MS0 predicts that HfO3 (space group Cmcm) (+0.5% (010) biaxial strain) has an electron effective mass m* of 0.94 mₑ.

TASK gives C4H3Cl2NS (space group P21/c) (under 3 GPa) an electron effective mass m* of 1.69 mₑ.

AK13 predicts that Pb5S2SeTe2 (space group I4mm) has an electron effective mass m* of 0.51 mₑ.

LAK predicts that a freestanding sheet of ScSb3Se4Te2 (uniaxially strained in-plane by +2%, normal to a shortest lattice vector) (remark: doubtful) has an electron effective mass m* of 0.22 mₑ.

vdW-DF-cx predicts that Ga2BPAs2 (space group Imm2) (+3% biaxial strain in (001), no Poisson relaxation) has an electron effective mass m* of 0.29 mₑ.

r²SCAN+D3(BJ) predicts that C26H26Br2N2S3 (space group P-1) has an electron effective mass m* of 1.80 mₑ.

DFT-r2SCAN predicts that PdPbF6 (space group R-3m) has an electron effective mass m* of 0.71 mₑ.

vdW-DF2 predicts that C (space group C2/m) (-1% uniaxial strain parallel to [100]) has an electron effective mass m* of 0.46 mₑ. As measured, unstrained C (diamond, Fd-3m) has an electron mass of 0.386 m_e (single crystal, conductivity, time-resolved cyclotron resonance).

DFT-r2SCAN predicts that palmierite-type Ba3V2O8 (+2% (0001) biaxial strain) has an electron effective mass m* of 2.15 mₑ.

mTASK predicts that CsRbNiH4 (space group I-4m2) (remark: doubtful) has an electron effective mass m* of 2.07 mₑ.

DFT-r2SCAN predicts that BeZn3SSe3 (space group Cm) has an electron effective mass m* of 0.18 mₑ.

EV93 gives C4H5N3O2 (space group P1) (under 6 GPa) (remark: doubtful) an electron effective mass m* of 2.43 mₑ.

r²SCAN+D3(BJ) gives C6H8N2O3 (space group C2/c) (under 3 GPa) (remark: doubtful) an electron effective mass m* of 3.24 mₑ.

TASK predicts that Cs2HfBr5I (space group I4mm) (remark: doubtful) has an electron effective mass m* of 1.67 mₑ.

N12 gives In3Al2P3As2 (space group R3m) an electron effective mass m* of 0.08 mₑ.

DFT-r2SCAN gives C4H7I2NTe2 (space group Cc) (+2.4% uniaxial strain parallel to [001]) (remark: doubtful) an electron effective mass m* of 2.69 mₑ.